First-principles data

r²SCAN+U run on monoclinic NpNaCsBr5 in C2/c finished: total magnetic moment per atom = 0.50 μ_B/atom
r²SCAN+rVV10 run on monoclinic NpBiRb2Te4 in P2/m finished: total magnetic moment per atom = 0.00 μ_B/atom
r2SCAN run on FeCo3 in Pnma finished: total magnetic moment per atom = 2.04 μ_B/atom
r²SCAN+U run on monoclinic SrCo2(HAsO4)(AsO4)(OH)·H2O in P21/c finished: total magnetic moment per atom = 0.00 μ_B/atom
r2SCAN run on K2CrH5 in P4/mmm finished: total magnetic moment per atom = 0.00 μ_B/atom
r²SCAN+U run on monoclinic AgWP2O8 in C2/m finished: total magnetic moment per atom = 0.00 μ_B/atom
r2SCAN run on CrRhPt14 in P4/mmm finished: total magnetic moment per atom = 0.03 μ_B/atom
r²SCAN+rVV10 run on NpO2F2 in R-3m finished: total magnetic moment per atom = 0.00 μ_B/atom